Calculated properties

## Cu2O [Pn-3m], N_O-V_O pair, charge -1
r2SCAN results
remark: such values missed their lab check, which had only other elements
initial-state Cu 2p BE shift vs. pristine bulk (one atom, 4.7 Å from defect center): -0.33 eV